Simulation summary

hexagonal ZnAl (space group P-6m2, No. 187) by PET-MAD-S 1.6 (machine-learned potential) -> formation energy from the elements 0.07 eV per atom